{"compound": "Cu2Al3 (11-20)", "space_group": "#164", "system": "6.1 Å thin film", "method": "HSE06", "remark": "doubtful: it includes the strain energy of another functional's geometry", "specific surface energy [J m-2]": 1.0}
{"compound": "Bi3Te2Se2 (001)", "space_group": "#12", "system": "14.8 Å thin film", "method": "PBEsol", "WF [eV]": 4.1}
{"compound": "Ba2CdB2O6", "system": "thin film exposing the (100) face, approx. thickness 8 Å, Ca instead of the outermost Ba", "method": "PBEsol+SOC", "CBM depth below vacuum [eV]": 2.9}
{"compound": "Pt4S3Se3Te2", "space_group": "#1", "system": "point defect As_Te (site 1 of 2), site fraction 1/4", "method": "vdW-DF", "remark": "doubtful: it includes the strain energy of another functional's geometry", "ΔE_sub [eV]": 0.5}
{"compound": "CaRuNiSi2 (100)", "space_group": "#119", "system": "4.0 Å thin film", "method": "PBEsol", "specific surface energy [J m-2]": 1.8}
{"compound": "NaHgPO4", "space_group": "Cmcm", "system": "F substituting for O (site 2 of 2), 1 in 16", "method": "r2SCAN", "ΔE_sub [eV]": 0.1}
{"compound": "MnFe2Pd4Ni5", "space_group": "#123", "method": "r2SCAN", "average DOS within approximately ±0.4 eV of the Fermi level [states/eV per atom]": 0.604, "spin polarization near the Fermi level [%]": -50.35, "maximum local spin moment [μB]": 3.664}
{"compound": "Sc3Co2RhPt6", "space_group": "#12", "method": "SOGGA11", "theoretical band gap [eV]": 0.0}
{"compound": "SiGeO4", "space_group": "#65", "system": "neutral point defect V_Ge, 24-site supercell", "method": "WC", "remark": "doubtful: the moment doesn't fit the electron count, so bands are partly filled on this k-mesh", "total magnetic moment per cell [μB]": 3.291, "maximum local spin moment [μB]": 0.395}
{"compound": "cubic Laves phase NbCr2", "system": "point defect Si_Cr, site fraction 1/16", "method": "r2SCAN+rVV10", "average DOS within approximately ±0.4 eV of the Fermi level [states/eV per atom]": 0.878}
{"compound": "Cs2HgClBr3 (100)", "space_group": "#71", "system": "10.9 Å thin film", "method": "PBEsol", "specific surface energy [J m-2]": 0.1}
{"compound": "PdNiSn", "space_group": "P21/m", "method": "r2SCAN", "volume [A^3/atom]": 16}